According to r2SCAN+rVV10, the Ga(Ge) defect in Rh6HfGe3P (P-6m2) (1 in 9) has a density of states within about 0.4 eV of the Fermi energy of 0.435 states/eV per atom. According to AK13, LiSr4B3N6 (Im-3m) has a m_e* of 0.54 mₑ. According to optB86b-vdW, Pt substituting for Sn in L12 Pd3Sn (Pm-3m) (1 in 8) has a calculated E_LUMO − E_HOMO of 0.000 eV. At the DFT-PBEsol level, Pd3IrAs8 (R-3) shows a calculated energy band gap of 0.00 eV.